## HfZrO4 (Pc), La on Hf's site next to Ti on Hf's site, an ordered alloy, in its lowest form at each charge
HSE results
remark: the pair may not be bound; the supercell may bias an open shell's anisotropy; it may have changed its form; not checked against measurements
change in formation energy at +2% biaxial strain in the (001) plane (charge -3, Fermi level at the valence band top): -509 meV